[r2SCANh] sodium silver gold sulfide Na2AgAuS2 (C2/m): calculated energy band gap = 2.8 eV